1. orthorhombic BaAg₂AsSe₄ (I222): r2SCAN+rVV10 4p orbital population per As atom (occupied states) 2.8, 4p orbital population per Se atom (occupied states) 4.7, Se 4p-band center vs. EF (occupied states) -3.25 eV
2. monoclinic Tl₂Ag₂US₄ (C2/m): r2SCAN 6s orbital population per Tl atom (occupied states) 1.9, band center ε_6s − E_VBM of occupied Tl states -5.11 eV, 6p orbital population per Tl atom (occupied states) 0.9, 4d orbital population per Ag atom (occupied states) 9.8, band center ε_4d − E_VBM of occupied Ag states -4.30 eV, 6d orbital population per U atom (occupied states) 2.3
3. hexagonal Sc₃Pd₂PtGa₃ (P6̄2m): r2SCAN 4s orbital population per Ga atom (occupied states) 1.2, Ga 4s-band center vs. EF (occupied states) -6.58 eV, 4p orbital population per Ga atom (occupied states) 2.4, Ga 4p-band center vs. EF (occupied states) -2.78 eV
4. ScTi5C6 (C2/m): r2SCAN 3d orbital population per Sc atom (occupied states) 1.9, 3d orbital population per Ti atom (occupied states) 2.7, 2p orbital population per C atom (occupied states) 3.3, C 2p-band center vs. EF (occupied states) -2.43 eV
5. La2Ag3In4Ga (P-4m2): r2SCAN 5s orbital population per In atom (occupied states) 1.2, In 5s-band center vs. EF (occupied states) -5.75 eV, 5p orbital population per In atom (occupied states) 2.3, In 5p-band center vs. EF (occupied states) -2.50 eV, 4s orbital population per Ga atom (occupied states) 1.1, Ga 4s-band center vs. EF (occupied states) -6.52 eV
6. monoclinic FeN₂F₂ (C2/m): r2SCAN+rVV10 3d orbital population per Fe atom (occupied states) 6.2, band center ε_3d − E_VBM of occupied Fe states -3.11 eV, 2p orbital population per N atom (occupied states) 3.0, band center ε_2p − E_VBM of occupied N states -7.34 eV, 2p orbital population per F atom (occupied states) 5.7, band center ε_2p − E_VBM of occupied F states -6.54 eV
7. Li2PtGa2 (R-3m): r2SCAN 5d orbital population per Pt atom (occupied states) 9.0, Pt 5d-band center vs. EF (occupied states) -3.74 eV, 4s orbital population per Ga atom (occupied states) 1.2, Ga 4s-band center vs. EF (occupied states) -6.69 eV, 4p orbital population per Ga atom (occupied states) 2.4, Ga 4p-band center vs. EF (occupied states) -3.34 eV
8. C18H14N2O4S (P-1): r2SCAN+rVV10 2p orbital population per N atom (occupied states) 3.6, band center ε_2p − E_VBM of occupied N states -4.14 eV, 3p orbital population per S atom (occupied states) 3.9, band center ε_3p − E_VBM of occupied S states -2.90 eV
9. triclinic CuNi₂TeO₆ (P1): r2SCAN+U 5p orbital population per Te atom (occupied states) 1.3, band center ε_5p − E_VBM of occupied Te states -6.16 eV, 2p orbital population per O atom (occupied states) 5.1, band center ε_2p − E_VBM of occupied O states -3.38 eV
10. cubic La₃Ir₄Sn₄ (I4̄3m): r2SCAN 5s orbital population per Sn atom (occupied states) 1.4, Sn 5s-band center vs. EF (occupied states) -8.53 eV, 5p orbital population per Sn atom (occupied states) 2.7, Sn 5p-band center vs. EF (occupied states) -3.67 eV
11. tetragonal BiFe₂PaO₈ (I4̄m2): r2SCAN+U 6s orbital population per Bi atom (occupied states) 1.2, Bi 6s-band center vs. EF (occupied states) -9.34 eV, 6p orbital population per Bi atom (occupied states) 1.1, Bi 6p-band center vs. EF (occupied states) -4.70 eV, 3d orbital population per Fe atom (occupied states) 5.7, Fe 3d-band center vs. EF (occupied states) -5.42 eV
12. Er2Ru2O7 (Fd-3m): r2SCAN 5d orbital population per Er atom (occupied states) 1.1, band center ε_5d − E_VBM of occupied Er states -4.77 eV, 4d orbital population per Ru atom (occupied states) 5.8, band center ε_4d − E_VBM of occupied Ru states -3.63 eV, 2p orbital population per O atom (occupied states) 4.9, band center ε_2p − E_VBM of occupied O states -4.34 eV
13. triclinic C₁₄H₁₄CuN₈O₁₂ (P1̄): r2SCAN+rVV10 2p orbital population per N atom (occupied states) 2.7, band center ε_2p − E_VBM of occupied N states -6.42 eV, 1s orbital population per H atom (occupied states) 0.6, band center ε_1s − E_VBM of occupied H states -6.82 eV
14. trigonal Ce₂H₂BrCl₃ (P3m1): r2SCAN+rVV10 5d orbital population per Ce atom (occupied states) 1.7, 4f orbital population per Ce atom (occupied states) 1.2, band center ε_4f − E_VBM of occupied Ce states -0.40 eV, 1s orbital population per H atom (occupied states) 1.1, band center ε_1s − E_VBM of occupied H states -3.44 eV, 4p orbital population per Br atom (occupied states) 5.3
15. double perovskite Sr₂CaReO₆: r2SCAN 5d orbital population per Re atom (occupied states) 4.0, Re 5d-band center vs. EF (occupied states) -6.34 eV, 2p orbital population per O atom (occupied states) 5.1, O 2p-band center vs. EF (occupied states) -4.34 eV
16. orthorhombic Y₃ScTe₄ (Cmmm): r2SCAN+rVV10 4d orbital population per Y atom (occupied states) 2.3, 3d orbital population per Sc atom (occupied states) 2.0, Sc 3d-band center vs. EF (occupied states) -2.56 eV, 5s orbital population per Te atom (occupied states) 1.6, Te 5s-band center vs. EF (occupied states) -13.01 eV, 5p orbital population per Te atom (occupied states) 4.5
17. tetragonal MgRuTaO₆ (P4₂nm): r2SCAN 4d orbital population per Ru atom (occupied states) 5.5, band center ε_4d − E_VBM of occupied Ru states -4.25 eV, 5d orbital population per Ta atom (occupied states) 2.3, band center ε_5d − E_VBM of occupied Ta states -4.33 eV, 2p orbital population per O atom (occupied states) 5.0, band center ε_2p − E_VBM of occupied O states -3.10 eV
18. LaIrO3 (Pnma): r2SCAN 5d orbital population per La atom (occupied states) 1.1, band center ε_5d − E_VBM of occupied La states -5.09 eV, 4f orbital population per La atom (occupied states) 0.3, band center ε_4f − E_VBM of occupied La states -3.49 eV, 5d orbital population per Ir atom (occupied states) 7.1, band center ε_5d − E_VBM of occupied Ir states -3.03 eV
19. C12H10Br6CuN2O2 (P21/c): r2SCAN+rVV10 2p orbital population per N atom (occupied states) 4.3, band center ε_2p − E_VBM of occupied N states -6.65 eV, 1s orbital population per H atom (occupied states) 0.5, band center ε_1s − E_VBM of occupied H states -7.27 eV, 3d orbital population per Cu atom (occupied states) 9.3, band center ε_3d − E_VBM of occupied Cu states -2.55 eV
20. orthorhombic cesium tetrathiomolybdate (Cs₂MoS₄) (Pnma): r2SCAN+rVV10 5p orbital population per Cs atom (occupied states) 6.0, band center ε_5p − E_VBM of occupied Cs states -7.16 eV, 4d orbital population per Mo atom (occupied states) 4.9, 3p orbital population per S atom (occupied states) 4.6, band center ε_3p − E_VBM of occupied S states -1.56 eV
21. C28H28N2O8 (P-1): r2SCAN+rVV10 2p orbital population per N atom (occupied states) 2.8, band center ε_2p − E_VBM of occupied N states -3.98 eV
22. tetragonal CePtAl₅ (P4/mmm): r2SCAN 3p orbital population per Al atom (occupied states) 1.9, Al 3p-band center vs. EF (occupied states) -3.43 eV
23. triclinic C₂₆H₃₈N₄NiO₄ (P1̄): r2SCAN+rVV10 2p orbital population per C atom (occupied states) 2.8, band center ε_2p − E_VBM of occupied C states -6.16 eV, 2p orbital population per O atom (occupied states) 4.5, band center ε_2p − E_VBM of occupied O states -4.89 eV
24. K3Y3SnS8 (R-3m): r2SCAN+rVV10 3p orbital population per S atom (occupied states) 4.9, band center ε_3p − E_VBM of occupied S states -1.45 eV